DFT results

At the r2SCAN+rVV10 level, a-Zr38O34.1N27.9 (remark: a learned potential made the glass) shows a Cahill–Pohl κ_min at 300 K of 1.1 W/m-K, a high-temperature minimum thermal conductivity (Cahill model) of 1.3 W/m-K, a longitudinal wave velocity of 6.21 km/s and a transverse sound speed cT of 3.24 km/s.

At the r2SCAN+rVV10 level, amorphous Si46S40Te14 (remark: a learned potential made the glass; this method failed its lab check; its conductivities tend to be low) shows a κAF at 300 K of 0.212 W/m-K and a heat diffusivity at 300 K of 0.175 mm²/s.

At the r2SCAN+rVV10 level, a-Si:H (73 at.% Si and 27 at.% H, 1.958 g/cm3) (remark: a learned potential made the glass) shows an ion-clamped dielectric constant of 11.2 and a static relative permittivity of 12.9.

At the r2SCAN+rVV10 level, amorphous Ge31As28Se41 (remark: a learned potential made the glass) shows an ion-clamped dielectric constant of 9.71 and a static relative permittivity of 14.0.

At the r2SCAN with HSE06's shift level, a-Si27.5K11.8O60.8 (remark: a learned potential made the glass) shows a calculated Tauc-plot optical bandgap of 6.160 eV and a refractive index n at λ = 633 nm of 1.468.

At the r2SCAN+rVV10 level, a-Si30.4Zr8.6O27.5N33.6 (remark: a learned potential made the glass) shows a Cahill–Pohl κ_min at 300 K of 1.3 W/m-K, a high-temperature minimum thermal conductivity (Cahill model) of 1.6 W/m-K, a longitudinal wave velocity of 7.50 km/s and a transverse sound speed cT of 4.18 km/s.

At the r2SCAN+rVV10 level, amorphous germanium-antimony-tellurium-selenium (30 at.% Ge, 16 at.% Sb, 48 at.% Te and 6 at.% Se) (remark: a learned potential made the glass) shows a dens. of 5.58 g/cm^3.

At the DFT-HSE06 level, amorphous germanium-silicon-antimony-tellurium-sulfur (29 at.% Ge, 16 at.% Si, 8 at.% Sb, 18.3 at.% Te and 28.7 at.% S) (remark: a learned potential made the glass) shows a calculated Eg excluding tail states of 1.768 eV.

According to DFT-HSE06, H on O's site in amorphous TeO2 (mean over sites, Fermi level at the valence band's top, against H2 molecules and O2 molecules) (remark: this method failed its lab check; a learned potential made the glass) has a formation energy of the +1 charge state of 0.08 eV, a formation energy of the 0 charge state of 2.94 eV and a formation energy of the -1 charge state of 4.74 eV.

According to DFT-r2SCAN, cobalt-niobium-tantalum-iron amorphous alloy (63 at.% Co, 20 at.% Nb, 10 at.% Ta and 7 at.% Fe) (remark: a learned potential made the glass; some cells are partly ordered) has a cv (harmonic, 500 K) of 0.312 J g⁻¹ K⁻¹ and a cv (harmonic, 600 K) of 0.315 J g⁻¹ K⁻¹.

According to r2SCAN with HSE06's shift, a-Ta19.3Zr6.6Si4.2O69.9 (remark: a learned potential made the glass) has a calculated Tauc-plot optical bandgap of 4.822 eV and a refractive index n at λ = 633 nm of 2.011.

At the r2SCAN+rVV10 level, a-Al31.7Hf6.9O61.4 (remark: a learned potential made the glass) shows a Cahill–Pohl κ_min at 300 K of 1.3 W/m-K, a high-temperature minimum thermal conductivity (Cahill model) of 1.6 W/m-K, a longitudinal wave velocity of 6.92 km/s and a transverse sound speed cT of 3.72 km/s.

According to DFT-r2SCAN, cobalt-tantalum-boron amorphous alloy (65 at.% Co, 10 at.% Ta and 25 at.% B) (remark: a learned potential made the glass) has a cv (harmonic, 500 K) of 0.395 J g⁻¹ K⁻¹ and a cv (harmonic, 600 K) of 0.402 J g⁻¹ K⁻¹.

According to r2SCAN+rVV10, a-Hf18Ti15.3O66.7 (remark: a learned potential made the glass) has a cv (harmonic, 500 K) of 0.440 J g⁻¹ K⁻¹ and a cv (harmonic, 600 K) of 0.456 J g⁻¹ K⁻¹.

According to r2SCAN+rVV10, amorphous silver-germanium-antimony-tellurium (10 at.% Ag, 23 at.% Ge, 11 at.% Sb and 56 at.% Te) (remark: a learned potential made the glass; its conductivities tend to be high) has a Cahill–Pohl κ_min at 300 K of 0.28 W/m-K, a high-temperature minimum thermal conductivity (Cahill model) of 0.28 W/m-K, a longitudinal wave velocity of 2.45 km/s and a transverse sound speed cT of 1.28 km/s.

At the r2SCAN+rVV10 level, amorphous germanium-tellurium-sulfur (42 at.% Ge, 20 at.% Te and 38 at.% S) (remark: a learned potential made the glass; this method failed its lab check; its conductivities tend to be low) shows a thermal conductivity at 100 K from Allen-Feldman theory of 0.153 W/m-K, a thermal conductivity at 150 K from Allen-Feldman theory of 0.166 W/m-K, a thermal conductivity at 200 K from Allen-Feldman theory of 0.172 W/m-K, a thermal conductivity at 250 K from Allen-Feldman theory of 0.175 W/m-K, a thermal conductivity at 400 K from Allen-Feldman theory of 0.179 W/m-K and a thermal conductivity at 500 K from Allen-Feldman theory of 0.180 W/m-K.

At the r2SCAN+rVV10 level, amorphous germanium-selenium-sulfur (31 at.% Ge, 46 at.% Se and 23 at.% S) (remark: a learned potential made the glass) shows a cv (harmonic, 500 K) of 0.365 J g⁻¹ K⁻¹ and a cv (harmonic, 600 K) of 0.368 J g⁻¹ K⁻¹.

At the r2SCAN+rVV10 level, amorphous Zn46Ga32Sn22 oxide (remark: a learned potential made the glass) shows a mass density ρm of 5.802 g/cm^3, a modulus of elasticity in tension of 107.479 GPa, an avg. CN of cations of 4.728, a bond length averaged over all bonds of 1.984 angstrom and a per-atom formation energy of -1.762 eV atom⁻¹.

At the r2SCAN+D3 level, amorphous silicon-antimony-tellurium-sulfur (11 at.% Si, 22 at.% Sb, 58.3 at.% Te and 8.7 at.% S) (remark: a learned potential made the glass) shows a calculated Eg excluding tail states of 1.188 eV.

According to DFT-HSE06, interstitial Cl in a-Ta2O5 (mean over sites) (remark: this method failed its lab check; a learned potential made the glass) has a Hubbard correlation energy U_eff of the center with charge 0 of -1.13 eV.

According to r2SCAN+rVV10, a-Si:H (71 at.% Si and 29 at.% H, 2.056 g/cm3) (remark: a learned potential made the glass) has a pressure of 2.8 GPa.

According to r2SCAN+rVV10, a-Zn22.1Hf7.1Sn6.7In5.8O58.3 (remark: a learned potential made the glass; this method failed its lab check; its conductivities tend to be low) has a thermal conductivity at 100 K from Allen-Feldman theory of 0.455 W/m-K, a thermal conductivity at 150 K from Allen-Feldman theory of 0.601 W/m-K, a thermal conductivity at 200 K from Allen-Feldman theory of 0.703 W/m-K, a thermal conductivity at 250 K from Allen-Feldman theory of 0.773 W/m-K, a thermal conductivity at 400 K from Allen-Feldman theory of 0.881 W/m-K and a thermal conductivity at 500 K from Allen-Feldman theory of 0.913 W/m-K.

According to DFT-r2SCAN, cobalt-hafnium amorphous alloy (84 at.% Co and 16 at.% Hf) (remark: a learned potential made the glass; some cells are partly ordered) has a dens. of 10.4 g/cm^3.

According to DFT-HSE06, a-Al23.4Si16.3O45.9N14.5 (remark: a learned potential made the glass) has a calculated band gap Eg including band-tail states of 4.536 eV.